First-principles data

* δ-SrSiO$_3$: HSE06, with r²SCAN's spin-orbit correction computed energy gap of the photodiode's absorbing layer 6.39 eV
* Zn2Te3O8 (C2/c): HSE06, with r²SCAN's spin-orbit correction computed energy gap of the photodiode's absorbing layer 4.80 eV